First-principles data

r²SCAN run on Ca2Sn3O8 [C2/m] finished: electronic part of the relative permittivity at the r²SCAN level = 3.45
AMSET without the carriers' screening of phonons (r2SCAN's bands fitted to HSE06's, with spin-orbit coupling) run on ordered Hg₀.₂₅Cd₀.₇₅Te [P4̄3m] finished: AMSET-calculated hole mobility μh at 600 K = 22 cm² V⁻¹ s⁻¹, p-type PF_max (AMSET, 600 K) = 10.3 μW/(cm K²), p-type Seebeck coefficient S (10¹⁹ cm⁻³, 600 K, AMSET) = 367 μV K⁻¹, dimensionless figure of merit at 600 K, optimized over hole concentration, for an assumed phonon thermal conductivity = 0.44, μh (AMSET, 600 K, second-best axis) = 22 cm² V⁻¹ s⁻¹, Fröhlich scattering rate for holes in the pristine material at 600 K = 147.0 per ps
r2SCAN+rVV10 run on InSbSe₄ [P2/m] finished: ρ_calc = 5.88 g/cm3, formation energy with respect to competing phases = 67 meV atom⁻¹, E_coh per atom = 3.05 eV atom⁻¹
r²SCAN run on HfTiCN [R3m] finished: cell volume per atom = 11.0 A^3/atom
r2SCAN0, of the electrons alone, at long wavelengths run on Mg(IO3)2·H2O [P21/c] finished: refractive index anisotropy (Δn) = 0.062, optical refractive index = 1.661
GGA-PBEsol run on Y2AgAl3 [Cm] finished: shear modulus μ = 49 GPa, E-modulus = 124 GPa
r²SCAN run on Ti₃TlC [Pm3̄m] finished: chroma = 8, L* value = 76.4, a* = 1, colour coordinate b* = -8, lowest plasma energy ħω_p over all polarisations = 2.19 eV, ratio of the second-largest to the largest principal plasma energy = 1
r²SCAN run on dysprosium stannate [Fd3̄m], (2 1 1)-oriented surface (remark: may be polar) finished: surface energy = 2.02 J/m²
r²SCAN run on LaMg₂Ni₉ [R3̄m] finished: formation enthalpy = -0.19 eV atom⁻¹
r²SCAN run on Zn₃Al₂Te₆ [R3] finished: cell volume per atom = 30.4 A^3/atom
ensemble Monte Carlo (on r2SCAN's valleys corrected by HSE06) run on Ag₂ZnSiO₄ [Pc] finished: peak electron drift velocity at 600 K = 1.752 10⁷ cm/s, electric field to reach 90% of the maximum electron drift velocity at 600 K = 360 kV/cm, electron drift mobility in the field direction from Monte Carlo simulation at 600 K = 45 cm² V⁻¹ s⁻¹, electron ⟨E⟩ at 100 kV/cm, 600 K = 0.089 eV, 600 K electron v_avg from x = 0 to 50 nm under an applied field of 100 kV/cm = 0.41 10⁷ cm/s, v_drift (electrons, F = 100 kV/cm, T = 600 K) = 0.43 10⁷ cm/s
anisotropic Eliashberg theory in r2SCAN run on Ta₄SiC₂ [Cmcm] finished: superconducting transition temperature from anisotropic Eliashberg theory with the r2SCAN functional = 0.9 K
r²SCAN run on Zn₂Si₂AsP₃ [C2] finished: cell volume per atom = 19.5 A^3/atom
r²SCAN run on delafossite PdCrO₂ finished: formation enthalpy = -1.69 eV atom⁻¹
Boltzmann equation in the hybrid HSE06, with Te's mass set to 79 run on Mg₆TeS₅ [C2/m], temperature: 300, mass of: Te, mass: 79.0 finished: relative coherence contribution to the lattice thermal conductivity at room temperature (BTE, HSE06, mass of one element modified) = 21.17 %, Γ_4ph/Γ_total of heat-carrying modes (300 K, BTE, HSE06, modified mass for one element) = 14.6 %, MFP above which phonons carry half of the heat at room temperature (HSE06 Boltzmann transport, mass of one element altered) = 15.2 nm, κ_lat(300 K) along the a axis from the BTE with HSE06 force constants and mass substitution on one element = 2.60 W/m·K, BTE-calculated LTC along the b axis at room temperature using the HSE06 hybrid functional with one element assigned a different mass = 2.07 W/m·K, κph parallel to c at room temperature from the Peierls–Boltzmann equation at the HSE06 level, with one element assigned a different mass = 2.68 W/m·K
r²SCAN run on monoclinic LuAM finished: cell volume per atom = 12.9 A^3/atom
r²SCAN run on CeHf3O8 [P1] finished: electronic dielectric constant = 5.36, frequency of the softest optical mode at the Brillouin-zone center = 91 cm⁻¹, highest Γ-point phonon frequency including LO–TO splitting = 751 cm⁻¹, mean wavenumber of the polar vibrational modes = 168 cm⁻¹
r²SCAN run on Li₃Zn₂SbO₆ [C2/m], (1 3 1)-oriented surface finished: surface energy = 0.93 J/m²
harmonic phonons (r2SCAN+U, with PBEsol+U's Born charges) run on SrV₂O₅ [Pmmn] finished: lowest optical phonon frequency at Γ from r2SCAN+U (negative if imaginary) = 82 cm⁻¹, ω_max(Γ) (r2SCAN+U, no LO-TO splitting) = 946 cm⁻¹, lowest phonon frequency at cell-doubling wave vectors (r2SCAN+U, negative if imaginary) = 32 cm⁻¹, r2SCAN+U most negative phonon frequency (0 if no imaginary modes) = 0 cm⁻¹, highest r2SCAN+U phonon frequency = 1006 cm⁻¹, r²SCAN+U mean phonon frequency ⟨ω⟩ = 382 cm⁻¹
HSE run on Ca3InN3 [P63/m] finished: phonon thermal conductivity in the direction of highest conductivity at room temperature from HSE06 Boltzmann transport calculations = 5.31 W/m·K, HSE06 isotope effect P = κ_pure/κ_nat − 1 on the lattice thermal conductivity at room temperature = 0.5 %
r²SCAN run on Hg₂Ge₂AsP₃ [C2] finished: thermal-conductivity-weighted median phonon mean free path at room temperature from r2SCAN BTE calculations = 54.8 nm, proportion of heat-carrying phonon scattering due to four-phonon interactions in an r2SCAN BTE calculation at room temperature = 20.6 %
r²SCAN run on ScMg₂Zn [Pmma] finished: net magnetization = 0.00 μ_B/atom
r2SCAN+U with the gap of HSE06, with independent particles run on LiFeGe₂O₆ [C2/c] finished: film k at 193 nm = 0.63, real part of the film's complex refractive index at 193 nm = 2.03
MPB, on r2SCAN with the gap of HSE06 run on stannite CuZn₂GaS₄ finished: minimum pitch between two waveguides at 1310 nm = 1487 nm
r²SCAN run on TiSnO₄ [Cmmm], without spin polarization finished: ρ_calc = 5.67 g/cm3, E_coh per atom = 5.79 eV atom⁻¹
HSE06+D3 run on Ag2PbTeSe2 [Cmc21] finished: cell volume per atom = 29.2 A^3/atom
r²SCAN run on RaZr₂O₅ [C2/m], (0 1 0)-oriented surface finished: surface energy = 0.98 J/m²
r²SCAN run on BaMg₂O₃ [Immm] finished: lattice thermal conductivity along the most conductive direction at room temperature (BTE, r2SCAN) = 11.16 W/m·K
G₀W₀@r2SCAN, with spin-orbit coupling where it matters, at 300 K run on ordered Cd₀.₅Zn₀.₅Te [R3m] finished: G0W0 hole density-of-states effective mass = 0.47 m₀
phonons alone in r2SCAN, at 300 K run on Sc₄TiN₅ [I4/mmm] finished: conduction-electron mean free path at room temperature calculated with r2SCAN plus any correction for spin-orbit interaction = 10.5 nm, phonon contribution to the electrical resistivity at room temperature at the r2SCAN level, with any spin-orbit coupling (SOC) correction included = 30.69 uOhm cm
r²SCAN run on Cu₂HgSnSeS₃ [Cm] finished: net magnetization = 0.00 μ_B/atom
r2SCAN+rVV10 run on TbRhO₃ [Pnma] finished: formation enthalpy = -2.52 eV atom⁻¹